DFT results

crystal  symmetry  system  theory  remark  result
an antiparallel bilayer of MoSi2N4 midway between AbBcBbA BaAcAaB and AbBcBbA CbBaBbC stacking  -  sites lettered from the bottom, anions in capitals  rev-vdW-DF2  not checked against measurements; sensitive to the choice of valence shells  energy relative to AbBcBbA BaAcAaB stacking 31.33 meV per unit cell; interlayer spacing between the facing atomic planes 3.086 Å
Y4PdGa12  No. 229  relaxed using the r2SCAN functional  r²SCAN + Boltzmann transport with a constant mean free path  not checked against measurements  transverse orbital magnetoresistance Δρ/ρ (averaged over three axes, with field times mean free path at 100 T nm) 8.7 %; transverse orbital magnetoresistance Δρ/ρ (averaged over three axes, with field times mean free path at 1000 T nm) 220 %; longitudinal orbital magnetoresistance Δρ/ρ (averaged over three axes, with field times mean free path at 100 T nm) 5.5 %; longitudinal orbital magnetoresistance Δρ/ρ (averaged over three axes, with field times mean free path at 1000 T nm) 45 %
splitting of chemisorbed SiH2Br2 into adsorbed SiHBr2 and a hydrogen adatom on Si-terminated MoSi2(112) with the tetragonal structure  -  -  RPBE//rev-vdW-DF2  the reactant is unbound in this method, so this means little  activation barrier from the adsorbed reactant 0.43 eV
short-circuited SrRuO3/BaTiO3/SrRuO3 (001) capacitor with a tetragonal P4mm film and SrO-terminated electrodes  -  9 cation planes thick, ending in TiO2, cubic perovskite SrRuO3 strained to fit the film, abrupt single-domain model, polarity named as it started, planes counted from the interface that the polarization points away from  r²SCAN+rVV10  not checked against measurements; the film lost most of its polarization as it relaxed  density of states at the Fermi level in cation plane 1 0.052 per eV per cation; density of states at the Fermi level in cation plane 2 0.0014 per eV per cation; density of states at the Fermi level in cation plane 3 0.0032 per eV per cation; density of states at the Fermi level in cation plane 4 4.1e-05 per eV per cation; density of states at the Fermi level in cation plane 5 0.00080 per eV per cation; density of states at the Fermi level in cation plane 6 3.9e-05 per eV per cation
gas-phase Ir(C2H4)⁺ production via e⁻ + Ir(C2H4)2 → Ir(C2H4)⁺ + C2H4 + 2e⁻  -  -  ωB97M-V//ωB97X-D3(BJ)  not checked against measurements  thermochemical threshold energy at 0 K 9.68 eV
SiO2(101) (α-cristobalite, 4.9 Si-H/nm²)  -  reaction Si-H* + SiMe3(NMe2) → Si-SiMe3* + HNMe2 (SiMe3(NMe2) = (dimethylamino)trimethylsilane), 10 Pa gas pressure, 1.63 nm² cell  transition-state theory on HSE06-D3(BJ)//r²SCAN+rVV10  r2SCAN+rVV10 missed its lab check on sticking probabilities; with estimated vibrations  log10 of the rate constant of the reaction from the adsorbed state in s⁻¹ (250 °C) -8.7
4H-silicon carbide  -  indium incorporated on the carbon sublattice (In_{C}), 4H, hexagonal carbon site, -1 charge state, electron-phonon scattering neglected, isotropic average  HSE06 (partly with r²SCAN force constants) + T-matrix and Boltzmann transport  the same calculation in r2SCAN missed its lab check on dopants that give free carriers; the defect's scattering is probably a little low; rough, as it's largely extrapolated to long waves; from a small supercell, whose images affect the defect strongly  lattice thermal conductivity at 300 K (1e21 defects/cm³) 45.4 W/(m K)
clean (110) surface of tungsten  -  reaction Ru(EtCp)2 → C14H17Ru* + H* (by C-H scission; Ru(EtCp)2 = bis(ethylcyclopentadienyl)ruthenium) at a full inhibitor layer of butylphosphonic acid (bound by BuPO3H2 → PC4H10O3* + ½ H2; 5.4 per nm²), less one molecule per cell,, surface cell area 1.48 nm²  r²SCAN+rVV10  an unconfirmed saddle; the reference layer relaxed to a lower form  Bader charge of the reacting W atom at the transition state 0.32 e; Bader charge of the reacting C atom at the transition state -0.23 e; Bader charge of the reacting H atom at the transition state -0.20 e